DFT results

monoclinic PtNiGe₂ (platinum nickel germanide) in P2₁/m by HISS -> electronic density of states near the Fermi level (within about 0.4 eV) 0.244 states/eV per atom
Zr4AlGe7 in C2, neutral Ge vacancy (site 1 of 5), 48-atom cell, from the pure elements by DFT (LDA) (remark: doubtful: it includes the strain energy of another functional's geometry) -> energy of formation 2.52 eV
MgLa3Zn4 in R-3m, (10-10) surface, 4.4 Å film by DFT-HSE06 -> theoretical band gap 0.00 eV
tetragonal Co₂ZnGe (cobalt zinc germanide) in P4/mmm, (110) slab, 4.0 Å film by r2SCAN+SOC -> surface formation energy 1.26 J/m^2
orthorhombic Y-Pt-Zn compound Y₂PtZn₃ in Pmm2, In atom occupying a Zn lattice site (In_Zn) (next to 2 Pt and 1 Zn), 1 in 24 by DFT-HSE06 -> electronic density of states near the Fermi level (within about 0.4 eV) 0.518 states/eV per atom
monoclinic Ba₂Ir₃O₈ (barium iridium oxide) in C2/m, (110) slab, 11.1 Å film by r2SCAN+D3(BJ)-ATM -> VBM depth below vacuum 3.47 eV
P4N6O in Pnnm, (010) surface, 10.3 Å film by DFT-PBEsol -> EA 4.44 eV
BaYSe2F in P4/mmm, La substituting for Y, 1 in 8 by PET-OMAD-S (machine-learned potential) -> energy of substitution 1.28 eV
monoclinic SnGeSSe in P2₁/m, two-dimensional (2D) nanosheet, 2 layers by r2SCAN+rVV10 -> theoretical band gap 1.10 eV
tetragonal Fe-Al compound Fe₃Al₅(110) surface in P4/mmm, 10.4 Å film by MEAM (force field) -> surface formation energy 1.17 J/m^2
HfZrBiSb, (11-20) film, about 10 Å thick by optB88-vdW -> electron work function 3.91 eV
Ti-Ni-Al compound Ti₂NiAl₃, thin (101̄0)-oriented layer, about 9 Å thick (on the ordered crystal's own axes), with Si for the outermost Al by DFT-r2SCAN -> electronic density of states near the Fermi level (within about 0.2 eV) 0.568 states/eV per atom, spin polarization P close to the Fermi level -24.87 %, maximum local spin moment 0.983 Bohr magnetons
Zr5Fe4Co in P4/mmm, (110) surface, 8.8 Å film by DFT-r2SCAN -> electron work function 4.12 eV
cubic Ba₄Sr₄CuAg₃Sb₄ in P4̄3m by DFT-r2SCAN -> E_onset (α = 10 μm⁻¹) 0.729 eV, reflectance at 589 nm 36.17 %, n at 589 nm 2.896, optical constant k at λ = 589 nm 1.724, n at 193 nm 0.918, optical constant k at λ = 193 nm 1.392
tetragonal Mg-Cu-Zn compound Mg₄CuZn(100) surface in I422, 16.4 Å film by PBEsol+D3(BJ) (remark: doubtful) -> electronic density of states near the Fermi level (within about 0.2 eV) 0.424 states/eV per atom
tetragonal Mg₄Ga₂N (magnesium gallium nitride) in I4₁/amd, (110) slab, 6.0 Å film by HSE12 -> electron work function 3.40 eV